DFT results

At the HSE06 level, BaTi2AlO6 [#8] (uniaxially strained by +2% along [001], zero transverse strain) shows a computed band gap of 1.8 eV.
According to SCAN, ZrGe2 [#180] has a N(E) within ~0.2 eV of EF of 0.370 states/eV per atom.
At the MS-PBEl level, FeB-type HfSi shows a computed band gap of 0.0 eV.
According to HSE06, TiTaFeCo [#216] ((001) in-plane biaxial strain of -1%) (remark: doubtful) has a N(E) within ~0.2 eV of EF of 0.291 states/eV per atom, a spin polarization P close to the Fermi level of 51.93 % and a highest spin magnetic moment among all atomic sites of 1.843 Bohr magnetons.